First-principles data

Mg diffusion along the coincidence interface of Ru(0001) with Ti-terminated TiN(111), matched at 16:13 surface cells, rotated by 13.9°, TiN strained by 0.3% and 0.3% by DFT-PBEsol (remark: the same calculation in r2SCAN missed its lab check; an idealized interface) -> segregation energy from the energetically most favorable site in bulk ruthenium (negative if exothermic) -0.31 eV
Ir diffusion along the [1-100] symmetric tilt boundary with a (11-21) boundary plane in hcp Ru by DFT (r2SCAN) (remark: this method missed its lab check) -> segregation energy from the energetically most favorable site in bulk ruthenium (negative if exothermic) 0.00 eV